First-principles data

(101)-oriented alpha-cristobalite SiO2 with 4.9 Q3 Si-OH surface sites per nm², band of the antisymmetric Hf-O stretch of O bonded to C and Hf (one mode per cell) at the reacting site after the step O-H* + Hf(OEt)4 → O-Hf(OEt)3* + EtOH, 1.6 nm² surface cell; r²SCAN+rVV10 (remark: such values missed their lab check in r2SCAN+rVV10; the product may have lower forms); harmonic vibrational frequency 507 1/cm; harmonic wavenumber after deuteration (H → D) 468 1/cm